First-principles data

Hf2ZrSnS8 in P-42m (under 5 GPa) was studied in GGA-PBE, where its electron effective mass equals 0.26 m0. KCdCO3F in P-6m2 was studied in GGA-PBE, where its electron effective mass equals 0.42 m0. Within DFT-LDA, NaBi2NbO6 in P4mm is found to have an electron effective mass of 0.39 m0. Pb3ZrTi2O9 in Cmm2 was studied in GGA-PBEsol (remark: doubtful), where its electron effective mass equals 0.92 m0. Within PBE+D4, InGaAl2Sb4 in Pm (remark: doubtful: the gap is so narrow that the bands may be inverted) is found to have an electron effective mass of 0.05 m0. Within GGA-PBE, Cd2SnMgO4 in Pmm2 is found to have an electron effective mass of 0.63 m0. Within GGA-PBEsol, HfSiO4 in C2 is found to have an electron effective mass of 0.65 m0. TlScSe2 in R-3m was studied in GGA-PBE (remark: doubtful), where its electron effective mass equals 0.85 m0. BaGeF2I2 in R-3m was studied in rev-vdW-DF2, where its electron effective mass equals 0.52 m0. Cd3Zn3S4Se2 in P3m1 (-2% biaxial strain in the (0001) plane) was studied in GGA-PBE, where its electron effective mass equals 0.11 m0. half-Heusler LiZnP was studied in r²SCAN+rVV10, where its electron effective mass equals 0.31 m0. Within GGA-PBE, a two-dimensional (2D) nanosheet of ordered InTe0.25Se0.25S0.5 (uniaxial strain of +2% in the sheet plane, transverse to the shortest primitive vector) is found to have an electron effective mass of 0.20 m0. Within DFT-LDA, ordered InGa0.5Al0.5O3 in Cm (uniaxially strained by +2.25% along [010]) is found to have an electron effective mass of 0.23 m0. Within PBE+D3(BJ), ordered BiOCl0.75Br0.25 in Amm2 ((001)-plane biaxial strain: +3%) is found to have an electron effective mass of 0.40 m0. Ga2B3N3P2 in Cm (at 5 GPa) was studied in r2SCAN meta-GGA, where its electron effective mass equals 0.42 m0. Within rSCAN, GaAl2P3 in I-4m2 ((100)-plane biaxial strain: +2%) (remark: doubtful) is found to have an electron effective mass of 0.35 m0. MgPbO2 in P4mm was studied in rev-vdW-DF2, where its electron effective mass equals 0.57 m0. Within GGA-PBEsol, Li2CaGeO4 in I-42m ((001)-plane biaxial strain: -1.5%) is found to have an electron effective mass of 0.47 m0. ZrTi2GeO8 in P2 (uniaxially strained by +3% along [010]) was studied in DFT-LDA, where its electron effective mass equals 0.89 m0. Within r²SCAN+D3(BJ), SrSnBr4 in P4/nmm is found to have an electron effective mass of 0.58 m0. ordered Cd0.2Zn0.8Se in I-4m2 ((100)-plane biaxial strain: -3%) was studied in GGA-PBEsol, where its electron effective mass equals 0.09 m0. Within WC, La2Ti2O7 in Cmc2_1 (uniaxially strained by -1.2% along [010]) is found to have an electron effective mass of 1.38 m0. SnSi5C6 in C2 (under 5 GPa) was studied in r2SCAN meta-GGA, where its electron effective mass equals 0.29 m0. Within rVV10, 2H-WTe2 in P63/mmc is found to have an electron effective mass of 0.45 m0. KCaHfNbO6 in F-43m was studied in GGA-PBEsol, where its electron effective mass equals 0.49 m0. HfSiN2O in Cm was studied in GGA-PBE, where its electron effective mass equals 1.14 m0. Al3BN4 in Pm was studied in GGA-PBE, where its electron effective mass equals 0.39 m0. In the lab, unstrained TiO2 (anatase, I41/amd) shows an electron mass of 1 m_e (single crystal). TiO2 in Fm-3m (at the lattice parameters of ZrO2) was studied in GGA-PBE, where its electron effective mass equals 0.99 m0. NaLaSn2O6 in Fm-3m (under 5 GPa) was studied in r2SCAN meta-GGA, where its electron effective mass equals 0.26 m0. ordered Sn0.5Ge0.5Se0.5Te0.5 in R3m was studied in r2SCAN meta-GGA, where its electron effective mass equals 0.22 m0. Within GLLB-SC, HfSiC2 in P3m1 is found to have an electron effective mass of 0.73 m0. ScAl2N3 in P6_3mc (at the lattice parameters of GaAl2N3) was studied in GGA-PBE, where its electron effective mass equals 0.89 m0.